First-principles data

According to optB88-vdW//rev-vdW-DF2, the reaction CHCCHCHCCHO* → CHCCHCHC* + HCO* on W(110) (remark: the same calculation in rev-vdW-DF2 missed its lab check) has a reaction barrier measured from the adsorbed reactant of 0.83 eV. At the optB88-vdW//rev-vdW-DF2 level, the reaction Ni(iPr-amd)2* → Ni(CH3CH(CH3)NC(CH2)NCH(CH3)CH3)(iPr-amd)* + H* on Ni/Si-terminated NiSi(111) (iPr-amd: N,N'-diisopropylacetamidinate) (remark: the same calculation in rev-vdW-DF2 missed its lab check) shows a reaction barrier measured from the adsorbed reactant of 1.21 eV and an apparent activation barrier, referenced to the gas-phase reactant of -2.59 eV. According to optB88-vdW//rev-vdW-DF2, *Mo(HF)(NH)F → *Mo(NH)F + *HF on β-Mo2N(001) (Mo/N-terminated) (remark: the same calculation in rev-vdW-DF2 missed its lab check) has a reaction barrier measured from the adsorbed reactant of 0.22 eV. According to optB88-vdW//rev-vdW-DF2, the reaction Ru(acac)(CO)* → Ru(CO)* + acac* on Ru(10-11) (acac: acetylacetonate) (remark: the same calculation in rev-vdW-DF2 missed its lab check; the barrier may be too low, as DFT didn't follow the whole path) has a reaction barrier measured from the adsorbed reactant of 0.78 eV.